With PBEsol (partly with r2SCAN force constants) + T-matrix and Boltzmann transport, we obtain for the Na_Si defect in 4H-SiC (4H, Si(k) site, neutral charge state, 3 unpaired electrons, defect concentration 1×10²⁰ cm⁻³, directionally averaged) (remark: the same calculation in r2SCAN missed its lab check; leaves out scattering by the defect's spin or reorientation; the change in the bonds probably reaches beyond the atoms calculated; from a small supercell, whose images affect the defect strongly) a reduction of the lattice thermal conductivity at 300 K of 61 % and an added thermal resistivity at 300 K of 3.6 m K/kW.